crystal	symmetry	system	functional	result
CaSn$_4$Te$_5$(110)	No. 139	-	r²SCAN+rVV10	surface energy 0.33 J/m2
Er$_2$O$_2$S	No. 164	-	r2SCAN	bulk modulus 137 GPa
Sc$_2$(CN$_2$)$_3$	No. 167	-	r2SCAN	density 2.35 g/cm³; energy above competing phases -67 meV/atom; cohesive energy 6.28 eV/atom
Po$_2$Te$_3$	No. 12	-	r²SCAN+rVV10	density 7.82 g/cm³; energy above competing phases 43 meV/atom; cohesive energy 2.46 eV/atom; states at Fermi level 0.38 per eV per atom
Ti$_2$Mo$_2$CN$_3$	No. 194	-	r2SCAN	formation energy -1.13 eV/atom
NF$_3$	No. 198	-	HSE06	calculated least direct gap 9.09 eV
W$_7$MoTe$_{16}$	No. 187	temperature: 900, bands: hse06, carriers: electrons, doping: 19	strained cells' stresses (r²SCAN+rVV10)	longitudinal modulus, as AMSET was given it 83 GPa
Sn$_4$O$_7$	No. 10	-	r²SCAN, from the elastic constants	longitudinal sound speed of a polycrystal 5.47 km/s; shear sound speed of a polycrystal 3.10 km/s; Debye temperature from the elastic constants 423 K